Simulation summary

At the r²SCAN level, the (10-11) surface of AlB2-type ZrB2 shows a specific surface energy of 2.94 J/m².
At the r²SCAN level, the (114) surface of VNi5Cu2 (#139) (spin polarization neglected) shows a specific surface energy of 2.21 J/m².
According to r²SCAN, the (31-3) surface of AgCd2GaS4 (#8) has a specific surface energy of 0.40 J/m².
According to r²SCAN, the (111) surface of fcc Ca (#225) has a specific surface energy of 0.50 J/m².